The (01-13) surface of Rb2KI2 (P3m1, trigonal) was studied in r2SCAN+rVV10, where its surface energy equals 0.14 J/m².